Simulation summary

optB88-vdW//rev-vdW-DF2 run on reaction 178/5 CuAl(s) + Cu(hfac)2(g) → 61/15 Cu9Al4(s) + 4/3 Al2O3(s) + 19/6 Al4C3(s) + 4 AlF3(s) + 1/2 CH4(g), hfac: hexafluoroacetylacetonate (remark: this method missed its lab check, putting depositions too far uphill) finished: ZPE-uncorrected reaction energy (electronic energies only) = -52.23 eV, reaction free energy at 200 °C with each gas at 1 bar = -50.59 eV, reaction free energy at 300 °C with each gas at 1 bar = -50.17 eV, reaction free energy at 400 °C with each gas at 1 bar = -49.80 eV
rev-vdW-DF2 run on the reaction RuOF4* → RuF4* + O* on Ru(0001) precovered with 7.9 NH per nm², 1.02 nm² cell (remark: the layer rearranges into a higher form than its reference, and a lower one may exist) finished: stretched Ru-O bond length in the TS geometry (bond breaking) = 2.83 Å, magnitude of the TS imaginary frequency with the slab atoms held fixed = 66 cm⁻¹, Bader charge on the adsorbate in the transition state (net) = -1.94 e, ZPVE correction to the forward barrier height = -0.03 eV